{"compound": "GeTiO4", "space_group": "Cmmm", "system": "on the lattice of GeSiO4", "method": "DFT-r2SCAN", "calculated min. direct gap [eV]": 2.029}
{"compound": "LiInO2", "space_group": "I41/amd", "system": "+2.4% biaxial strain in the (100) plane", "method": "HSE06@PBE", "calculated min. direct gap [eV]": 3.901}